Compound	Symmetry	Case	Theory	Remark	Work function [eV]
Ce2Pd2Pb	P4/mbm	(100) surface, 7.8 Å film	PBEsol	-	2.90
(010) Hf2Se3 surface	P21/m	7.3 Å thick film	r2SCAN+D3(BJ)	-	4.55
(10-10) Mg4Pt2PdAu surface	R-3m	6.5 Å thick film	r²SCAN	-	3.96
(001) Ti2Sn surface	Pnma	17.1 Å thick film	SG4	-	3.36
MgPd2As	Cmcm	(001) surface, 10.8 Å film	PBEsol	-	4.20
(100) LaSc2Ga2 surface	I4/mmm	8.8 Å thick film	r2SCAN+SOC	-	3.11
(11-20) LaIrGe surface	P63/mmc	6.4 Å thick film	r²SCAN	-	3.44
Hf2TiS5Se	-	Sb(Hf) defect (next to 6 S) in a sheet, with 25% antimony	HSE06	doubtful: the k-mesh, or the interpolation on it, may be too coarse	6.02
Ti2SiAsTe2	P-4m2	sheet, 3 layers	LDA	-	4.88
NbVMn2	-	film with its surfaces parallel to the (110) planes, with a thickness of about 10 Å	BEEF-vdW	-	4.69
Ti3V2C5	-	film with its surfaces parallel to the (010) planes, ~8 Å thick, outermost Ti replaced by Zr	PBEsol	-	3.59
(110) Zr2TaRh surface	P4/mmm	7.0 Å thick film	vdW-DF3-opt2	-	4.26